With r2SCAN+rVV10, we obtain for the copper tungsten selenide Cu2WSe4 (P-42m) a calculated energy band gap of an isolated layer of 1.45 eV, a calculated smallest direct gap of the isolated layer of 1.79 eV and a calculated single-layer band gap including spin-orbit interaction of 1.44 eV.

With r2SCAN meta-GGA, we obtain for B on Si's site next to C on Si's site in 3C-SiC (F-43m) an association energy (B(Si)^{-} + C(Si)^{0} → (B(Si)–C(Si))^{-}, > 0 is attractive) of -0.04 eV.

Calculations on the (011) surface of hafnium titanium nitride Hf3TiN2 (Amm2) (terminated by Hf over N) with r2SCAN meta-GGA yield a work function of 3.90 eV.

With r2SCAN with HSE06 band edges, we obtain for a Si antisite on the Cu site in Cu2CdSiS4 (Pmn21) a zero-phonon energy for hole capture at a centre of charge -1 of 1.30 eV, a lattice reorganization energy λ (h⁺ capture, initial q = -1) of 0.44 eV, an emission peak energy for radiative hole capture in charge state -1 of 0.86 eV and a spectral width of the emission at room temperature (h⁺ capture, initial q = -1) of 0.36 eV.